Simulation summary

- Co2CrS4 (space group I-42m): TM DOS within ~0.2 eV of EF 0.622 states/eV per atom, DOS spin polarization near EF 41.03 %, maximum local spin moment 1.271 Bohr magnetons